Simulation summary

Ag$_2$InGaSe$_2$Te$_2$ [C2, monoclinic] was studied in DFT-HSE06, where its enthalpy of formation equals -0.47 eV/atom.
intermetallic TaNb$_3$Ni$_2$ [Amm2, orthorhombic] was studied in r2SCAN+SOC, where its near-Fermi-level density of states (DOS, window half-width ≈ 0.2 eV) equals 0.801 states/eV per atom.
Within DFT-HSE06, AlBP$_2$ [Pmn2$_1$, orthorhombic] is found to have a computed minimum direct energy gap of 1.369 eV.
Within rMS-RPBEl, intermetallic InAl$_2$ [C2/m, monoclinic] is found to have an atomic volume of 19.7 Å3/atom.
Within PET-OMat-S (machine-learned potential), Cu2GeSTe2 [Imm2] (remark: without LO-TO splitting) is found to have a maximum zone-center phonon frequency (no LO-TO splitting) of 273 cm⁻¹.
Within Stillinger-Weber (force field), the mercury zinc selenide HgZn$_7$Se$_8$ [P3m1, trigonal] is found to have a Hill shear modulus of 25.93 GPa, an E$_{Hill}$ of 68.26 GPa, an elastic stiffness constant C$_{11}$ of 101.5 GPa, an elastic stiffness constant C$_{12}$ of 46.13 GPa, an elastic stiffness constant C$_{13}$ of 41.05 GPa and an elastic stiffness constant C$_{33}$ of 97.49 GPa.
Within HSE12s, intermetallic HfPd [P2$_1$/m, monoclinic] is found to have an atomic volume of 18.6 Å3/atom.
Within vdW-DF2, intermetallic Mg$_2$LaZn$_2$ [I4/mmm, tetragonal] (-2% biaxial strain in the (110) plane) is found to have a near-Fermi-level density of states (DOS, window half-width ≈ 0.2 eV) of 0.916 states/eV per atom, a ΔE vs. the undeformed cell of 5.436 meV/atom and an average in-plane normal stress (+ tensile, − compressive) of -1.720 GPa.
Within PET-MAD-S 1.6 (machine-learned potential), the indium gallium aluminum nitride In$_3$Ga$_2$AlN$_6$ [P3m1, trigonal] is found to have an enthalpy of formation of -0.47 eV/atom.
NaIn$_3$Sb$_2$Te$_2$ [P$\bar{4}$m2, tetragonal] was studied in DFT-PBEsol, where its enthalpy of formation equals -0.28 eV/atom.
Within SOGGA, intermetallic CoPd$_3$ [P4/mmm, tetragonal] (+2% biaxial strain in the (001) plane, other dimensions held) is found to have a computed VBM–CBM gap of 0.00 eV.
Sc2S2BrI [Pmm2] was studied in MVS, where its reciprocal of the direction-averaged inverse hole effective mass equals 0.505 m₀.